DFT results

MgH2 (Pa-3, No. 205); TASK; computed difference between the minimum direct gap and the fundamental gap with the TASK functional 0.56 eV
CdIn4Al2As4Se4 (I-4m2, No. 119); TASK; computed difference between the minimum direct gap and the fundamental gap with the TASK functional 0.00 eV
InAsSe3 (Pnma); TASK; computed difference between the minimum direct gap and the fundamental gap with the TASK functional 0.13 eV
MgO2 (Pa-3, No. 205); TASK; computed difference between the minimum direct gap and the fundamental gap with the TASK functional 0.14 eV
Zn4InO5(NO3) (P21, No. 4); TASK; computed difference between the minimum direct gap and the fundamental gap with the TASK functional 0.00 eV
Na2PdC2 (P-3m1); TASK; computed difference between the minimum direct gap and the fundamental gap with the TASK functional 0.06 eV
LaCdScO4 (Pnma); TASK; computed difference between the minimum direct gap and the fundamental gap with the TASK functional 0.10 eV
CuBS2 (I-42d, No. 122); TASK; computed difference between the minimum direct gap and the fundamental gap with the TASK functional 0.00 eV
AgCdInSiP2S2 (P-421m, No. 113); TASK; computed difference between the minimum direct gap and the fundamental gap with the TASK functional 0.00 eV
YSc2N3 (P-3m1); TASK; computed difference between the minimum direct gap and the fundamental gap with the TASK functional 0.79 eV
AgCuIn2S4 (P21, No. 4); TASK; computed difference between the minimum direct gap and the fundamental gap with the TASK functional 0.00 eV
Ba3La4O9 (R3, No. 146); TASK; computed difference between the minimum direct gap and the fundamental gap with the TASK functional 0.00 eV